DFT results

Formula	Symmetry	Functional	Result	expt.
Zn(HCO2)2	Imm2	hybrid DFT (HSE06)	calculated minimum direct energy gap 5.27 eV	-
SeO$_{2}$	P4$_{2}$/mbc	hybrid DFT (HSE06)	calculated minimum direct energy gap 5.34 eV	-
Zn2GaTe3I	Cm	hybrid DFT (HSE06)	calculated minimum direct energy gap 1.83 eV	-
SbSeBr	Pnma	HSE06+D3	calculated minimum direct energy gap 2.12 eV; volumetric mass density 5.73 g/cm^3; energy above the convex hull of competing phases -32 meV atom⁻¹	density 5.57 g/cm³ (298 K, X-ray)